Calculated properties

Nb2O6Ta in No. 136 by r2SCAN -> net magnetic moment 0.00 μB per atom